First-principles data

Ag12Ga3Sn [P4/mmm], Pb substituting for Ga (site 2 of 2), 1 in 6 by HSE12s (remark: doubtful: it relaxed to a cell whose proportions differ from the given one's by over 8%) → average DOS within approximately ±0.4 eV of the Fermi level 0.245 states/eV per atom
In3Al2N4As [R3m] by r2SCAN → heat of formation -0.39 eV per atom
(100) Mo₂Ti₂N₃ surface [I4/mmm, No. 139], 8.4-Å-thick slab by r2SCAN → surface formation energy 1.78 J/m2
ordered Cd₀.₅Zn₀.₅S [Pmc2₁, No. 26] by r2SCAN → heat of formation -0.90 eV per atom
(100) PdTe₅ surface [P2/m, No. 10], 5.1-Å-thick slab by HSE06 → valence band maximum below the vacuum level 5.22 eV
ScZrSe [P4/nmm], (101) surface, 10.4 Å film by WC → average DOS within approximately ±0.2 eV of the Fermi level 1.051 states/eV per atom
AlFeBi₂O₆ [R3̄, No. 148], neutral point defect Al_Fe, 40-atom simulation cell by PBEsol (remark: not the ground state) → total magnetization of the cell 15 Bohr magnetons, highest spin magnetic moment among all atomic sites 3.884 Bohr magnetons
Ni₅Co₇ [Pmm2, No. 25] by r2SCAN → average DOS within approximately ±0.4 eV of the Fermi level 0.968 states/eV per atom, spin polarization around the Fermi energy -73.76 %, highest spin magnetic moment among all atomic sites 1.952 Bohr magnetons